Simulation summary

[ωB97X-D3(BJ)] the gas-phase ligand exchange ZnCl2 + AlH(CH3)2 → ZnHCl + Al(CH3)2Cl: length of the new zinc–hydrogen bond in the first reaction product = 1.52 Å, MBO of the newly formed Zn–H bond in product 1 = 0.96, Hirshfeld charge of Zn in the first product = 0.45 e, length of the new aluminum–chlorine bond in the second reaction product = 2.11 Å, Mayer bond order between the newly bonded Al and Cl atoms in the second product = 1.14, q_Hirshfeld(Al) in product 2 = 0.58 e
[ωB97X-D3(BJ)] gaseous ZnHCl⁺, doublet, cation of: chlorohydridozinc: d(Zn–H) = 1.509 Å, d(Zn–Cl) = 2.351 Å, ∠Cl–Zn–H = 180 °